DFT results

With r2SCAN, we obtain for an O vacancy with added F near the interface of Al2O3 on As-terminated In0.5Ga0.5As(001) (1.8 Å into the amorphous Al2O3 from interface 1, the upper As-terminated (001) face of In0.5Ga0.5As against Al2O3) (remark: one site in one model; not checked against measurements) an E_b (>0 bound) vs. interstitial F at 4.9 Å in a-Al2O3, E_F = E_VBM(In0.5Ga0.5As) of 1.65 eV, an E_B for F relative to F_i 4.9 Å into a-Al2O3 (E_F at In0.5Ga0.5As midgap, E_B > 0 bound) of 1.46 eV and a binding energy of F referenced to interstitial F (4.9 Å into the amorphous Al2O3), Fermi energy at the CBM of In0.5Ga0.5As, positive = bound of 1.27 eV.